DFT results

| compound | case | functional | remark | quadrupole coupling C_Q of ⁷¹Ga [MHz] | field-gradient asymmetry η |
|---|---|---|---|---|---|
| amorphous InGaZnO4 of low density (4.75 g/cm³) | Ga atom (bonded to 4 O at 1.81 to 1.91 Å), defect-free, quenched sample 5 | r2SCAN | such values missed their lab check; a learned potential made the glass | 12.5 | 0.52 |